Calculated properties

Calculations on an O atom (bonded to 1 Ga and 3 Zn; 2.78 Å from the defect) at an O vacancy with one H 3.8 Å away (charge -1; as H on metal; the missing O was bonded to 2 Ga and 1 Zn; the metals nearest to the vacant site are Zn at 1.7 Å, Ga at 1.8 Å, Zn at 2.1 Å, Zn at 2.4 Å and Zn at 2.8 Å) in amorphous ternary oxide containing gallium and zinc in a mole ratio of 1 to 2 with r2SCAN (remark: not checked against measurements; a learned potential made the glass; metals trap two of the electrons, and in HSE06 such forms are almost never as stable as charge +1; without the cell's charged background, about 0.2 eV higher per unit of positive charge; with the core hole its sign may differ) yield an initial-state O 1s binding-energy shift (relative to its element's mean in the defect-free film) of -0.20 eV and an initial-state O 1s binding-energy shift (relative to the same atom without the defect) of 0.12 eV.

With binary-encounter-Bethe (BEB) theory on G0W0 levels//ωB97X-D3(BJ), we obtain for gaseous LiBr (name: lithium bromide) (remark: not checked against measurements) a total electron-impact ionization cross section at 10 eV of 0.346 Å², a total electron-impact ionization cross section at 12 eV of 1.63 Å², a total electron-impact ionization cross section at 15 eV of 3.28 Å², a total electron-impact ionization cross section at 20 eV of 5.12 Å², a total electron-impact ionization cross section at 30 eV of 6.95 Å² and a total electron-impact ionization cross section at 50 eV of 7.71 Å².

Calculations on the reaction GaCl(g) + H* → GaHCl* (insertion in a surface bond) at a surface Al atom on H-passivated AlN(0001) (0.75 ML H coverage, 1.00 nm² surface cell) with RPBE//r2SCAN+rVV10 (remark: not checked against measurements; other bonds change too) yield a reaction energy (from the separated reactants to the product) of -1.36 eV.

Calculations on Al on In's site next to N on O's site in bixbyite In2O3 in Ia-3 (charge 0, spin 1/2, on the In site with 6 O at a mean 2.18 Å, about C1 symmetry, nucleus: In with 5 O at 2.11 to 2.22 Å and 1 N at 2.47 Å, 2.47 Å from the atom with the most spin) with PBEsol on HSE06 geometries yield a quadrupole coupling eQVzz/h of ¹¹⁵In of -142 MHz and a net spin on the atom (in its Voronoi cell) of 0.020 electrons.